## YRbCs₂H₅F (I4mm, no. 107)
hybrid DFT (HSE06) results
computed direct band gap: 3.76 eV
computed band gap in the presence of spin-orbit coupling: 3.75 eV